| formula | functional | result |
|---|---|---|
| Ti_W in freestanding 1L WSe2 (2H phase, biaxial strain ε = −2%) | rev-vdW-DF2 | most stable charge with Fermi level in mid gap -1 e |
| P_S in freestanding 1L MoS2 (2H phase, biaxial strain ε = −2%) | HSE06 | most stable charge with Fermi level in mid gap -1 e; highest stable charge 0.00 e; lowest stable charge -1 e |
| Se on S's site beside a vacancy of S across the layer in free-standing monolayer 2H-WS2 | rev-vdW-DF2 | most stable charge with Fermi level in mid gap 0.00 e |
| In on Si's site in free-standing monolayer WSi2N4 | r²SCAN+rVV10 | most stable charge with Fermi level in mid gap -1 e |